Computed values

formula  symmetry  system  functional  calculated smallest direct gap [eV]  measured
Zn2PbTe3  Imm2, orthorhombic  -  DD-r²SCANH  2.437  -
WMoGa2O8F2  P-4m2, tetragonal  +0.8% uniaxial strain along [100]  DSH  6.759  -
GaIn4YN6  C2/m, monoclinic  on the lattice of ScIn4GaN6  RS-DDH  1.294  -
CaSiTeO6  P312, trigonal  -  optPBE-vdW  3.410  -
AgCs2Br  P4/mmm, tetragonal  -  RS-DDH  2.354  -
In3AlPAs3  P3m1  -  r2SCAN  0.664  -
Al2InN3  P-3m1, trigonal  -0.8% uniaxial strain along [11-20]  HSE12  4.639  -
rhombohedral lanthanum aluminium oxide  -  +2.4% biaxial strain in the (10-10) plane  B3LYP  5.667  unstrained LaAlO3 (perovskite, R-3c): band gap = 5.6 eV
TiSn2S2Se4  P-3m1, trigonal  -  HSE06+D3(BJ)  0.826  -
K2ThAu2Te4  C2/m  -  HSE06  1.164  -
Hg3CdTeSSe2  Amm2, orthorhombic  -  MGGAC  0.197  -
La2O3 (lanthanum sesquioxide)  P-3m1, trigonal  at 8 GPa  r²SCAN+SOC  4.335  La2O3 (C-form, Ia-3): optical gap = 5.6 eV (film, onset of strong absorption, UV absorption edge)
Ca4PCl5  C2/m, monoclinic  -1% uniaxial strain along [100]  r2SCAN  2.309  -
NbInTlLiTe4  I222, orthorhombic  -  HSE06  1.587  -
SnLiKS2  C2/m, monoclinic  -  MS2  1.946  -
Ga2Al3PSb4  R3m  -  HSE06  0.642  -